Simulation summary

crystal	symmetry	system	functional	remark	result
IrN2	P21/c	(010) surface, 4.9 Å film	MACE-MPA-0+D3(BJ) (machine-learned potential)	doubtful	surface energy per unit area 1.49 J/m²
Cd2AuAg3O8	No. 2	-	WC	-	calculated band gap 0.85 eV
HgCuAgSiSe4	No. 82	-	r2SCAN meta-GGA	-	lattice parameter a 5.868 Å; lattice constant c 11.20 Å
ordered NaCl0.8Br0.2	No. 12	(110)-oriented surface, 11.4 Å thin film	HSE06 hybrid DFT	-	avg. NN distance r_NN 2.691 Å; slab thickness d between the centres of the outermost atoms 10.58 Å; smallest interatomic separation 2.547 Å
Nb2Zr3N5	No. 12	-	GGA-PBEsol	-	mean density of states in a window of roughly ±0.4 eV centred on E_F 0.343 states/eV per atom
Al2Mo3Ta3C4	No. 164	neutral vacancy on the Ta sublattice (3-fold site), 48-atom simulation cell	HLE17	doubtful: the cells may differ in a second way, such as a distortion that only some of them made, so their differences needn't come from the stated change	mean density of states in a window of roughly ±0.4 eV centred on E_F 0.488 states/eV per atom
Ge6C	No. 160	neutral vacancy on the Ge sublattice (site 8 of 12), 42-atom supercell, C-rich conditions	AM05	doubtful: it includes the strain energy of another functional's geometry	formation enthalpy 1.81 eV
KBr2	No. 12	(010)-oriented surface, 4.9 Å thin film	vdW-DF-cx	-	conduction band minimum below the vacuum level 3.77 eV
RhNaSe2	No. 166	(11-20)-oriented surface, 7.6 Å thin film	TM	-	ionization energy 4.39 eV
Ni8Ir	No. 139	neutral H in an interstitial position, 27-atom simulation cell	r2SCAN meta-GGA	-	largest atomic shift in the host crystal 0.044 Å
Ta3Cu2Al3	P3m1	(11-20) surface, 10.9 Å film	r2SCAN+SOC	-	calculated band gap 0.00 eV
Zn2CuPd6	No. 69	(100)-oriented surface, 8.0 Å thin film	SOGGA	doubtful: it includes the strain energy of another functional's geometry	surface energy per unit area 1.90 J/m²
AlCu11	No. 189	-	SevenNet-0 (machine-learned potential)	-	G_VRH 40.05 GPa; Young's modulus (Voigt–Reuss–Hill average) 109.4 GPa; elastic stiffness constant C11 187.5 GPa; elastic stiffness constant C12 115.5 GPa; elastic stiffness constant C13 100.4 GPa; elastic stiffness constant C33 220.7 GPa
TeAsCl	P63mc	sheet, 1 layer	PET-OMat-S+D3(BJ) (machine-learned potential)	-	cleavage energy 0.37 J/m²
layered MoLiO2	No. 166	(10-10)-oriented surface, 8.0 Å thin film	SOGGA	doubtful: the cells may differ in a second way, such as a distortion that only some of them made, so their differences needn't come from the stated change	mean density of states in a window of roughly ±0.2 eV centred on E_F 0.315 states/eV per atom
ordered Sr0.5Ca0.5Si2	No. 164	Na substituting for Ca, on 1 of 4 sublattice sites	M06-SX	-	mean density of states in a window of roughly ±0.4 eV centred on E_F 0.129 states/eV per atom
CuTi5HfTe2	No. 38	-	HSE06 hybrid DFT	-	mean density of states in a window of roughly ±0.4 eV centred on E_F 0.436 states/eV per atom; energy of mixing ΔE_mix (reference states: Hf6CuTe2 and Ti6CuTe2, both in space group P-62m) 25.54 meV atom⁻¹
CuPd2Ta	No. 123	(110)-oriented surface, 8.0 Å thin film	DFT-LDA	doubtful	mean density of states in a window of roughly ±0.2 eV centred on E_F 0.757 states/eV per atom
Ir3Y2LaMg3	No. 38	(010)-oriented surface, 12.5 Å thin film	HSE06 hybrid DFT	doubtful: it includes the strain energy of another functional's geometry	surface energy per unit area 1.26 J/m²
CsCl-type TlSm	-	(110)-oriented surface, 11.0 Å thin film	GGA-PBEsol	doubtful: the cells may differ in a second way, such as a distortion that only some of them made, so their differences needn't come from the stated change	surface energy per unit area 0.70 J/m²
SnPb3SSe3	No. 8	(010)-oriented surface, 6.4 Å thin film	HSE06 hybrid DFT	-	avg. NN distance r_NN 2.690 Å; slab thickness d between the centres of the outermost atoms 4.232 Å; smallest interatomic separation 2.382 Å
Sr4Cu3Ga	Pmm2	Sn substituting for Cu (site 2 of 3), 1 in 12	r2SCAN+SOC	doubtful: it includes the strain energy of another functional's geometry	energy of substitution -1.47 eV
Ag4Ti	No. 71	-	GGA-PBEsol	doubtful: it relaxed to a cell whose proportions differ from the given one's by over 8%	cell volume per atom 16.4 Å^3/atom
KLiCrO4	I-4	(100) surface, 8.3 Å film	GGA-PBEsol	-	calculated lowest direct bandgap 2.874 eV